Q: What does LAK ΔSCF on r2SCAN geometries give for the nearest metal to an H on metal at interstitial H (charge -1) in a-InGaZnO4 at a low density of 5.53 g/cm³ (remark: not checked against measurements; a learned potential made the glass; some sites include a lasting rearrangement of the glass; most sites probably have a lower form)?
A: The scatter (1σ) of the core-level In 3d binding-energy shift (over 9 sites where that is In) is 0.22 eV and the scatter (1σ) of the core-level Zn 2p binding-energy shift (over 15 sites where that is Zn) is 0.29 eV.